First-principles data

According to B3LYP, orthorhombic WBi2O6 [Pca21] has a calculated band gap of 4.16 eV.